DFT-r2SCAN predicts that MgPt7Sb2P2 [I4/mmm] has a spectral position of the reflectivity minimum of 690 nm and a R at the reflectance dip of 53 %.